We ran HISS+SOC on the (11-20) surface of MgCd2S2Te (P3m1) (10.6 Å film) and found that its theoretical band gap is 2.30 eV. When ZrPtNiPd3 (R3m, #160) is calculated with r2SCAN, the mean density of states in a window of roughly ±0.4 eV centred on EF is 0.750 states/eV per atom. When ScCuOS (P4/nmm) is calculated with PBEsol, the bulk modulus B0 is 111 GPa. When H4FeNBr3 (P6_3, #173) is calculated with r2SCAN, the largest local magnetic moment (spin contribution) is 3.611 μ_B.